Computed values

We ran harmonic transition-state theory on r²SCAN+rVV10//rev-vdW-DF2 on the reaction Al(C2H5)2(Cp)* → Al(C2H5)(Cp)* + C2H5* on Al/Cu-terminated η2-CuAl(001) (axes b < c < a) (remark: the same calculation in rev-vdW-DF2 missed its lab check on barriers) and found that its log10 of the backward rate constant in s⁻¹ (300 °C, per site at unit coverages) is 10.5 and its log10 of the reaction probability per collision from the gas (300 °C) is 0.0.
When the HCHO* → CH2* + O* step on an Rh(111) slab with 2.5 Me-amd per nm² already adsorbed (1.57 nm² cell, Me-amd: N,N'-dimethylacetamidinate) is calculated with rev-vdW-DF2 (remark: this method missed its lab check on clean surfaces' barriers), the activation barrier from the adsorbed reactant is 1.16 eV and the reverse activation barrier from the separately adsorbed products is 1.38 eV.
We ran optB88-vdW//rev-vdW-DF2 on CHC(C)CHO on Ir(100) (remark: the same calculation in rev-vdW-DF2 missed its lab check) and found that its formation energy (against CH4(g), H2O(g) and H2(g)) is 4.89 eV.
When a Si dangling bond (backed by three C) with N in place of the Si near the interface of SiO2 on the polar faces of 4H-SiC (model 2) (distance from interface 1 0.8 Å, within 4H-SiC, (0001) Si-face in contact with SiO2) is calculated with DFT (r2SCAN) (remark: one site in one model; one charge is only metastable; the same calculation in HSE06 missed its lab check), the transition level above valence band of 4H-SiC (0/-1) is 2.68 eV and the transition level above valence band of 4H-SiC (-1/-2) is 3.04 eV.
We ran rev-vdW-DF2 on the reaction AlI3* → AlI2* + I* on Al-terminated θ-CuAl2(001) precovered with 15.7 Al per nm² (1.46 nm² cell) (remark: this method missed its lab check on clean surfaces' barriers; the clean surface's value is doubtful) and found that its energy of the transition state less that on the clean surface, both relative to the gas is 0.24 eV.
When Ir on Si's site in beta-Si3N4 in P63/m (charge +1, no free-carrier scattering, 1e20 defects/cm³, averaged over directions) is calculated with HSE06 (partly with r²SCAN force constants) + T-matrix and Boltzmann transport (remark: the same calculation in r2SCAN missed its lab check on dopants that give free carriers; the defect's scattering is probably a little low; this method makes the pure crystal's conductivity far too high), the lattice thermal conductivity at 300 K (free paths limited by boundaries to 20 nm) is 16.5 W/(m K), the lattice thermal conductivity at 300 K (free paths limited by boundaries to 100 nm) is 27.6 W/(m K) and the lattice thermal conductivity at 300 K (free paths limited by boundaries to 1000 nm) is 36.7 W/(m K).
When an O atom (bonded to 2 In and 2 Zn; 3.06 Å from the defect) at an O vacancy holding one H (charge -1; as H on metal; the missing O was bonded to 2 In and 1 Zn; nearest metals In at 1.4 Å, In at 2.0 Å, Zn at 3.1 Å, Zn at 3.2 Å and In at 3.7 Å) in amorphous oxide of In and Zn in the atomic ratio 2:1 is calculated with LAK on r²SCAN geometries (remark: such values missed their lab check; a learned potential made the glass; metals trap two of the electrons, and in HSE06 such forms are almost never as stable as charge +1; includes a lasting rearrangement of the glass), the quadrupole coupling C_Q of ¹⁷O is -2.88 MHz.
When a 6-layer stack of BN in Ab Bc Ca Bc Ca Bc stacking (stacking sequence read from the bottom up, capital letters denote anions) is calculated with optB86b-vdW (remark: not checked against measurements), the spacing between the facing atomic planes of layers 1 and 2 (from the bottom) is 3.259 Å, the spacing between the facing atomic planes of layers 2 and 3 (from the bottom) is 3.249 Å, the spacing between the facing atomic planes of layers 3 and 4 (from the bottom) is 3.246 Å, the spacing between the facing atomic planes of layers 4 and 5 (from the bottom) is 3.246 Å and the spacing between the facing atomic planes of layers 5 and 6 (from the bottom) is 3.258 Å.
When HfO2 in the tetragonal P42/nmc phase with 3.12% barium and 6.25% tantalum substitution on the cation sublattice (zero stress, one Hf29Ta2BaO64 special quasirandom structure (SQS)) is calculated with hybrid DFT (HSE06) (remark: the same calculation in r2SCAN+rVV10 missed its lab check; the tetragonal cell is distorted, and is tetragonal only on average), the mean static permittivity (at fixed strain) is 29.3, the lowest principal static permittivity (at fixed strain) is 22.7, the middle principal static permittivity (at fixed strain) is 30.7 and the highest principal static permittivity (at fixed strain) is 34.4.
When wurtzite AlN with Mg on 25% of the cation sites and Hf on 25% of the cation sites, with the dopants filling adjacent basal planes in turn (stress-free, Al24Mg12Hf12N48 cell, lowest unconstrained path found for polarization reversal in 48 formula units) is calculated with HSE06 on r²SCAN+rVV10 geometries (remark: not checked against measurements; its saddle is one of uniform reversal), the switching barrier is 44.4 meV per formula unit.
We ran harmonic transition-state theory on RPBE//rev-vdW-DF2 on the reaction Ru(C2H5)Cp(CO)2* → RuCp(CO)2* + C2H5* on Ru(10-15) precovered with 8.9 NH per nm² (periodic surface cell of 1.69 square nanometres) (remark: may be too fast, as any rise to the separated fragments isn't counted; the reactant is unbound in this method, so this means little) and found that its log10 of the forward rate constant in s⁻¹ (200 °C) is -5.7, its log10 of the forward rate constant in s⁻¹ (300 °C) is -2.4 and its log10 of the forward rate constant in s⁻¹ (400 °C) is -0.1.
We ran harmonic transition-state theory on r²SCAN+rVV10//rev-vdW-DF2 on the reaction TiBr4* + SiCl3* → TiBr3* + SiBrCl3* on Si-terminated TiSi(210) (axes b < c < a) (remark: the same calculation in rev-vdW-DF2 missed its lab check on barriers; only an estimate, as no saddle converged) and found that its log10 of the forward rate constant in s⁻¹ (200 °C, per site at unit coverages) is -1.2, its log10 of the forward rate constant in s⁻¹ (300 °C, per site at unit coverages) is 1.2, its log10 of the forward rate constant in s⁻¹ (400 °C, per site at unit coverages) is 2.8 and its log10 of the backward rate constant in s⁻¹ (300 °C, per site at unit coverages) is 12.1.
We ran r²SCAN with HSE06 band edges on substitutional Fe on the Ga site in zinc-blende gallium(III) arsenide (remark: unreliable, as a larger cell changes the relaxation energy greatly; this method missed its lab check on levels) and found that its relaxation energy (electron capture at charge 0) is 0.13 eV.
We ran RPBE//rev-vdW-DF2 on the reaction Ni(Me-amd)2* → Ni(Me-amd)* + Me-amd* on Al/Ni-terminated NiAl(110) precovered with 2.4 Me-amd per nm² (1.64 nm² cell, Me-amd: N,N'-dimethylacetamidinate) (remark: an adsorbed state may be short-lived; the barrier may be far too high, as the path may not begin at the reactant's lowest pose; the saddle has no imaginary mode on a rigid slab; the reactant is unbound in this method, so this means little) and found that its activation barrier from the adsorbed reactant is 0.06 eV.
We ran DFT (r2SCAN) on H in an interstitial position neighboring substitutional C on the As site in CuAu-type In0.5Ga0.5As (In and Ga in alternate (001) planes (the real alloy is mostly random), charge 0, Cs symmetry, local vibrational mode: the 4th highest of 6) (remark: the structure may be metastable in r2SCAN) and found that its isotope shift of the harmonic wavenumber (D in place of the defect's H) is -61.9 cm-1, its harmonic H/D wavenumber ratio (D in place of the defect's H) is 1.121 and its isotope shift of the harmonic wavenumber (¹³C in place of ¹²C at the defect's C) is -18.2 cm-1.
When P on Si's site next to a vacancy of Si in 4H-SiC in P63mc (on the hexagonal site of Si and the quasi-cubic site of Si, net spin 2 μB at charge -1 and 1 μB at charge -2) is calculated with HISS (remark: such values missed their lab check), the relaxation energy (charge -1, from the geometry of charge -2) is 0.42 eV, the Huang Rhys factor (charge -1, from the geometry of charge -2) is 5.6, the effective phonon energy (charge -1, along the -1/-2 configuration coordinate) is 69 meV, the relaxation energy (charge -2, from the geometry of charge -1) is 0.44 eV, the Huang Rhys factor (charge -2, from the geometry of charge -1) is 5.6 and the effective phonon energy (charge -2, along the -1/-2 configuration coordinate) is 72 meV.